{"formula": "tetragonal NbO2 (100) deposited on rhombohedral CuInO2 (01-12)", "xc": "r²SCAN+rVV10", "work per unit area to separate the interface into two free surfaces [J m⁻²]": 0.93, "minimum distance across the interface d_min [angstrom]": 2.10, "interface dipole potential step ΔV [eV]": -0.20}
{"formula": "Rh (111) on TaN (10−11) (ε-TaN type)", "xc": "r²SCAN+rVV10", "remark": "this method failed its lab check", "reversible work per unit area to separate the interface into two free surfaces [J m⁻²]": 4.03, "work of adhesion (lesser of the work of separation and twice the metal surface energy) [J m⁻²]": 4.03, "contact angle [°]": 59}
{"formula": "amorphous Y2O3 on top of Ge", "xc": "dielectric-dependent PBE0", "remark": "a learned potential made the glass; this method failed its lab check", "computed gate dielectric bandgap [eV]": 5.463}
{"formula": "cubic BeTe (110) on tetragonal AlInAs2 (100) [zincblende (110)], fit 3", "xc": "r²SCAN+rVV10 with HSE06 band edges", "remark": "this method missed its lab check", "valence band offset of BeTe with respect to AlInAs2 [eV]": -0.34, "conduction band offset of BeTe with respect to AlInAs2 [eV]": 0.64}